Simulation summary

Compound & Space group & Theory & ΔE$_{f}$ [eV atom⁻¹] \\
\hline
Cu3 La1 & Cmcm, No. 63 & r2SCAN & -0.11 \\